BaCo2Sn4O11 in C2/c; r2SCAN+U; electron mass (at 20° from a): 0.29 m_e; electron mass (along b): 0.30 m_e; electron mass (at 3° from [10−1]): 0.31 m_e
BaMg9Pd3 in C2/m; r²SCAN; elastic constant (C11): 113 GPa; elastic constant (C12): 22.8 GPa; elastic constant (C13): 30.1 GPa; elastic constant (C22): 67.3 GPa; elastic constant (C23): 47.5 GPa; elastic constant (C33): 86.1 GPa
trigonal GaFeVC in P-3m1; r²SCAN; largest spin moment within a sphere: 1.90 μB
Ca5MnO6 in C2/m; r2SCAN+U shifted to the HSE06 gap; refractive index at long wavelengths: 1.86; electronic permittivity: 3.46; refractive index at 589 nm: 1.89; birefringence at long wavelengths: 0.001; birefringence at 589 nm: 0.001; Abbe number: 40